[r²SCAN on HSE06 geometries] baddeleyite-type hafnium oxide, Zr dopant on a Hf site next to a Cu interstitial, charge +2, spin 1/2, about C1 symmetry, nucleus: Hf with 7 O at 2.04 to 2.23 Å and 1 Cu at 2.55 Å, 2.55 Å from the atom with the most spin, the lower in isotropic coupling's size of 2 such (remark: hardly checked against measurements for such a metal; the isotropic part lacks core polarization): isotropic ¹⁷⁷Hf hyperfine coupling a = -5.86 MHz, axial ¹⁷⁷Hf hyperfine coupling b (A∥ = a + 2b) = -0.32 MHz